DFT results

* Sr2EuSe3 (P-3m1): r²SCAN+rVV10 mean net atomic charge of Sr from Bader analysis 1.50 e, mean net atomic charge of Eu from Bader analysis 1.46 e, mean net atomic charge of Se from Bader analysis -1.48 e
* Ti4Zn3 (P6/mmm): r²SCAN mean net atomic charge of Ti from Bader analysis 0.67 e, mean net atomic charge of Zn from Bader analysis -0.89 e
* tetragonal Fe3Al (I4/mmm, no. 139): r²SCAN mean net atomic charge of Fe from Bader analysis -0.49 e, mean net atomic charge of Al from Bader analysis 1.46 e
* triclinic C14H12Cl2OS (P1, no. 1): r²SCAN+rVV10 mean net atomic charge of C from Bader analysis -0.03 e, mean net atomic charge of H from Bader analysis 0.08 e, mean net atomic charge of O from Bader analysis -1.33 e, mean net atomic charge of S from Bader analysis 1.35 e, mean net atomic charge of Cl from Bader analysis -0.25 e